Calculated properties

| compound | space group | system | functional | remark | result | experiment |
|---|---|---|---|---|---|---|
| ScNiP | F-43m | - | WC | - | arithmetic mean of the Voigt and Reuss shear moduli 76.58 GPa; Young's modulus E in the Hill approximation 194.8 GPa; c11 239.9 GPa; c12 93.64 GPa; c44 78.97 GPa | - |
| galena (PbS) | - | - | GGA-PBEsol | - | arithmetic mean of the Voigt and Reuss shear moduli 33.82 GPa; Young's modulus E in the Hill approximation 85.35 GPa; c11 150.5 GPa; c12 14.31 GPa; c44 20.30 GPa | shear modulus = 33 GPa (cubic, polycrystal, 293 K, isotropic average from single-crystal data), Young's modulus = 71.5 GPa (galena), C11 = 127 GPa (rock salt, 300 K), C12 = 28.9 GPa (galena, 298 K), C44 = 24.8 GPa (galena, single crystal, 298 K) |
| rock-salt SnP | Fm-3m | - | PET-MAD-S 1.6 (machine-learned potential) | - | arithmetic mean of the Voigt and Reuss shear moduli 40.62 GPa; Young's modulus E in the Hill approximation 102.7 GPa; energy difference ΔE with respect to the P-3m1 phase 11.13 meV atom⁻¹; Poisson's ratio (Hill) 0.264; polycrystalline longitudinal elastic wave velocity vl 4.667 km/s; polycrystalline shear wave velocity 2.643 km/s | - |
| WMoO4 | P-6m2 | - | PET-OMat-S+D3(BJ) (machine-learned potential) | - | arithmetic mean of the Voigt and Reuss shear moduli 62.17 GPa; Young's modulus E in the Hill approximation 161.6 GPa; c11 543.8 GPa; c12 198.9 GPa; c13 7.84 GPa; c33 111.5 GPa | - |
| AlPb2NbO6 | Pmm2 | - | SevenNet-0+D3(BJ) (machine-learned potential) | - | arithmetic mean of the Voigt and Reuss shear moduli 67.13 GPa; Young's modulus E in the Hill approximation 173.0 GPa; Poisson's ratio (Hill) 0.288; polycrystalline longitudinal elastic wave velocity vl 5.204 km/s; polycrystalline shear wave velocity 2.838 km/s; θD from elastic constants 405.4 K | - |
| NaRu3Si2 | P6/mmm | - | PET-OMat-S (machine-learned potential) | - | arithmetic mean of the Voigt and Reuss shear moduli 54.32 GPa; Young's modulus E in the Hill approximation 145.3 GPa; c11 178.1 GPa; c12 115.3 GPa; c13 130.0 GPa; c33 269.1 GPa | - |
| BaMnPBi | I4/mmm | - | GGA-PBE | - | arithmetic mean of the Voigt and Reuss shear moduli 28.09 GPa; Young's modulus E in the Hill approximation 69.47 GPa; max. atomic spin moment ms 3.461 μB; Poisson's ratio (Hill) 0.237; polycrystalline longitudinal elastic wave velocity vl 3.536 km/s; polycrystalline shear wave velocity 2.077 km/s | - |
| HfVN2 | P-3m1 | - | PET-OMat-S (machine-learned potential) | - | arithmetic mean of the Voigt and Reuss shear moduli 134.0 GPa; Young's modulus E in the Hill approximation 337.4 GPa; c11 378.0 GPa; c12 69.68 GPa; c13 197.9 GPa; c33 515.9 GPa | - |
| rock-salt YN | Fm-3m | - | GGA-PBEsol | - | arithmetic mean of the Voigt and Reuss shear moduli 128.6 GPa; Young's modulus E in the Hill approximation 308.5 GPa; c11 347.6 GPa; c12 82.57 GPa; c44 126.1 GPa; Poisson's ratio (Hill) 0.199 | - |
| SnGeO3 | Cm | - | MACE-MPA-0 (machine-learned potential) | - | arithmetic mean of the Voigt and Reuss shear moduli 27.33 GPa; Young's modulus E in the Hill approximation 67.74 GPa; Poisson's ratio (Hill) 0.239; polycrystalline longitudinal elastic wave velocity vl 3.841 km/s; polycrystalline shear wave velocity 2.249 km/s; θD from elastic constants 303.0 K | - |
| Cd3S2Te | P3m1 | - | DFT-LDA | doubtful | arithmetic mean of the Voigt and Reuss shear moduli 13.57 GPa; Young's modulus E in the Hill approximation 37.75 GPa; c11 78.91 GPa; c12 52.34 GPa; c13 41.46 GPa; c33 93.68 GPa | - |
| Mg2CdZnS4 | R-3m | - | GGA-PBEsol | - | arithmetic mean of the Voigt and Reuss shear moduli 43.04 GPa; Young's modulus E in the Hill approximation 110.3 GPa; c11 142.7 GPa; c12 56.98 GPa; c13 52.52 GPa | - |
| YHg | Pm-3m | on the lattice of YZn | CHGNet 0.3.0 (machine-learned potential) | - | arithmetic mean of the Voigt and Reuss shear moduli 13.62 GPa; Young's modulus E in the Hill approximation 39.48 GPa; c11 141.7 GPa; c12 125.6 GPa; c44 19.40 GPa; Poisson's ratio (Hill) 0.450 | - |
| BN | P-6m2 | - | GFN1-xTB (tight binding) | - | arithmetic mean of the Voigt and Reuss shear moduli 78.83 GPa; Young's modulus E in the Hill approximation 195.6 GPa; c11 838.0 GPa; c12 238.9 GPa; c13 1.07 GPa | BN (cubic, F-43m): shear modulus = 409 GPa; BN (h-BN, P63/mmc): Young's modulus = 84 GPa (ceramic, 298 K) |
| Cu2GaVSe4 | I-4 | - | PET-OMat-S (machine-learned potential) | - | arithmetic mean of the Voigt and Reuss shear moduli 19.16 GPa; Young's modulus E in the Hill approximation 52.09 GPa; c11 76.25 GPa; c12 53.27 GPa; c13 54.21 GPa; c33 80.07 GPa | - |
| Al2PN | P-4m2 | on the lattice of Ga2PN | MACE-MPA-0 (machine-learned potential) | - | arithmetic mean of the Voigt and Reuss shear moduli 46.92 GPa; Young's modulus E in the Hill approximation 118.6 GPa; c11 126.7 GPa; c12 40.51 GPa; c13 72.71 GPa; c33 141.1 GPa | - |